Computed values

We ran PBEsol ΔSCF on r2SCAN geometries on Mg on Ga's site next to interstitial H in zinc-blende GaAs [F-43m] (charge 0, atom: As with 3 Ga at 2.42 to 2.43 Å and 1 Mg at 2.48 Å, 2.5 Å from the defect) (remark: such values missed their lab check; one k-point can split like atoms by about 0.3 eV) and found that its As 3d core-level shift (CLS) referenced to the ideal bulk crystal is -0.36 eV.